DFT results

crystal; space group; case; functional; remark; result
*CH₃CH₂CHCH₂ → *CH₃CHCHCH₂ + *H over Rh(100); -; -; rev-vdW-DF2; this method missed its lab check; "activation energy from the adsorbed reactant 0.17 eV; apparent activation energy relative to the gas-phase reactant -1.36 eV"
near-interface N vacancy in Si₂N₂O/Si(001); -; 1.4 Å into the amorphous Si2N2O from interface 1, at a site bonded to 3 Si; HSE06; one site in one model; "total spin magnetisation in charge state 0 1 μ_B; shortest Si-Si distance across the vacancy in charge state 0 2.46 Å; largest atomic Hirshfeld spin population, on Si, charge state 0 0.48 μ_B"
the reaction Al(C2H5)3* → Al(C2H5)2* + C2H5* on Al-terminated γ-TiAl(110) precovered with 7.3 Br per nm²; -; 1.37 nm² cell; RPBE//rev-vdW-DF2; "the layer has a lower arrangement that the search missed; the saddle has no imaginary mode on a rigid slab; the surface itself rearranges; may include a further rebuilding of the surface; any barrier to entering the layer is left out; the saddle is mainly another motion than the bond's breaking"; apparent activation energy relative to the gas-phase reactant 0.45 eV
HfZrO4; P-1; interstitial W, an ordered alloy; HSE06; "a lower state may be missing; this method missed its lab check"; minimum stable charge q_min -2 e